compound & symmetry & case & method & remark & result \\
\hline
monoclinic O$_2$Zr & P2$_1$/c, no. 14 & C–Ge complex (C$_\text{O}$–Ge$_\text{Zr}$), charge -1, spin 1/2, on the O site with 4 Zr at a mean 2.21 Å, about C1 symmetry, nucleus: Zr with 6 O at 2.05 to 2.30 Å and 1 C at 2.37 Å, 2.37 Å from the atom with the most spin & HSE & this charge is never the stable one & C$_Q$(⁹¹Zr) -30.5 MHz; η 0.84; net unpaired spin inside the atomic Voronoi polyhedron 0.065 electrons; s-projected spin magnetization within the atom's PAW sphere 0.012 electrons; spin-up minus spin-down p occupation in the atom's PAW sphere 0.007 electrons; integrated d spin density inside the atomic PAW sphere 0.035 electrons \\
HfZrO4 & Pc & W on Hf's site, polar orthorhombic phase, Hf and Zr in alternate (001) planes, charge -2, spin 1, about C1 symmetry, nucleus: Zr with 7 O at 2.04 to 2.27 Å, 3.42 Å from the atom with the most spin & HSE & not checked against measurements; this charge is never the stable one & C$_Q$(⁹¹Zr) 19.1 MHz; η 0.32 \\